DFT (PBE) predicts that a (100) film of PdNi5 (about 8 Å thick ({110} on the underlying cubic axes), with Mn for the outermost Ni) has a density of states within about 0.2 eV of the Fermi level of 0.864 states/eV per atom, a spin polarisation near the Fermi level of -55.54 % and a largest spin moment on one atom of 4.012 μB.

DFT (PBEsol) gives the (11-20) surface of TiSiC2 (P3m1) (4.9 Å film) an ionization potential of 4.31 eV.